IrSbAs (P21/c), (010) surface, 9.5 Å film | HSEsol | computed band gap 0.00 eV; vs lab value: bulk IrSbAs (phase not stated): band gap 0.4 eV (ceramic, thermal gap, approximate, from data up to 800 K, resistivity vs temperature)
TiAuZn2 (Fm-3m), (110) surface, 4.4 Å film | DFT-r2SCAN | work function 4.19 eV
YLuGe$_{2}$O$_{7}$ (C2, No. 5) | DFT-PBEsol | mean electronic relative permittivity 3.580 | long-wavelength refractive index (mean over directions) 1.892
Mg3In2Ge3N8 (P-4) | DFT-r2SCAN | lattice constant a 4.734 Å | lattice constant c 9.057 Å
CsYZnSe$_{3}$ (Cmcm, No. 63), nitrogen dopant on a selenium site (4-fold site), 1 in 18 | DFT-r2SCAN | substitution energy 3.50 eV
Cr$_{2}$Pt$_{6}$B (Fm$\bar{3}$m, No. 225) | DFT-r2SCAN | volume 14.5 Å³/atom
Ti$_{5}$VC$_{3}$ (Cmmm, No. 65), neutral titanium vacancy (site 3 of 4), 36-atom cell | DFT-PBEsol | density of states within about 0.4 eV of the Fermi level 0.718 states/eV per atom
TaCr2 (Fd-3m), Mo substituting for Cr, 1 in 16 | DFT-r2SCAN | density of states within about 0.4 eV of the Fermi level 0.959 states/eV per atom
Ni$_{2}$ZnAl$_{2}$ (P$\bar{3}$m1, No. 164) | DFT (LDA) | density of states within about 0.2 eV of the Fermi level 0.414 states/eV per atom
double perovskite Sr2AlTaO6 (Fm-3m), Se substituting for O, 1 in 24 | DFT-PBEsol | computed widest gap near the Fermi level 2.936 eV | computed gap between filled and empty levels 2.936 eV
Ag$_{3}$AsO$_{4}$ (P$\bar{4}$3n, No. 218) | optB88-vdW (remark: doubtful: the average over energy may be far from the value at the Fermi level itself, and can even change the other way) | density of states within about 0.4 eV of the Fermi level 0.297 states/eV per atom
Mg$_{3}$Cd$_{3}$S$_{2}$Te$_{4}$ (P1, No. 1), phosphorus dopant on a sulfur site (next to 2 Cd and 2 Mg), 1 in 6 | r2SCAN+rVV10 | net spin moment of the cell 1 μB | largest spin moment on one atom 0.445 μB
Zr$_{2}$TaC$_{2}$N (P3m1, No. 156), (11$\bar{2}$0) slab, 4.8 Å film | DFT-HSE06 | density of states within about 0.2 eV of the Fermi level 0.253 states/eV per atom
ordered Mg$_{2}$Si$_{0.25}$Sn$_{0.75}$, (111)-oriented film, about 12 Å thick | HISS+SOC | electron affinity 2.77 eV
Pt$_{2}$Al$_{3}$ (P$\bar{3}$m1, No. 164), zinc dopant on a platinum site, 8.33% Zn | DFT-HSE06 | density of states within about 0.4 eV of the Fermi level 0.153 states/eV per atom
Y$_{4}$GaN$_{3}$ (P6$_{3}$/mmc, No. 194), neutral antisite gallium on the yttrium sublattice (6-fold site), 48-atom cell, from the pure elements | r2SCAN+D3(BJ) | formation energy 5.08 eV
Ba$_{2}$AgGa$_{4}$Ge$_{3}$ (P$\bar{4}$m2, No. 115), neutral barium vacancy, 30-atom cell | optB88-vdW | density of states within about 0.4 eV of the Fermi level 0.355 states/eV per atom
PdS (P42/mmc), (101) surface, 12.1 Å film | DFT (LDA) | ionization energy 5.76 eV
Sc$_{4}$AuGa$_{3}$ (P4/mmm, No. 123), (110) slab, 9.4 Å film | DFT-HSE06 | density of states within about 0.2 eV of the Fermi level 0.547 states/eV per atom
MnC6N6H8O2 (C2/m) | DFT-HSE06 | computed widest gap near the Fermi level 4.973 eV | computed gap between filled and empty levels 4.973 eV | largest spin moment on one atom 4.579 μB
Pb$_{3}$S$_{2}$Te (C2/m, No. 12) | DFT-HSE06 | lattice constant a 7.575 Å | lattice constant b 13.05 Å | lattice constant c 4.330 Å | density 7.695 g/cm³ | mean distance to the nearest neighbour 2.994 Å | mean distance from S to its 6 nearest neighbours 3.036 Å
ScWN3 (P21/m), (001) surface, 15.0 Å film | PET-MAD-S 1.6 (machine-learned potential) | surface energy 1.02 J/m2
GaAl$_{2}$P$_{3}$ (Cc, No. 9) | DFT-HSE06 | volume 20.4 Å³/atom
Ca$_{6}$ZnGa (I4/mmm, No. 139), (100) slab, 5.2 Å film | DFT-HSE06 | work function 2.98 eV